| Crystal | Symmetry | Method | Result |
|---|---|---|---|
| Mo2CrN | P6_3/mmc | DFT (PBEsol) | electronic density of states near the Fermi level (within about 0.2 eV) 1.067 states/eV per atom; DOS spin polarization near E_F -12.23 %; largest atomic spin magnetic moment 1.000 μ_B |
| MnRhPd6 | P4/mmm | SevenNet-l3i5 (machine-learned potential) | shear modulus (VRH average) 59.51 GPa; VRH-averaged elastic modulus E 158.7 GPa; elastic stiffness constant C11 258.5 GPa; elastic stiffness constant C12 90.24 GPa; elastic stiffness constant C13 136.7 GPa; elastic stiffness constant C33 189.5 GPa |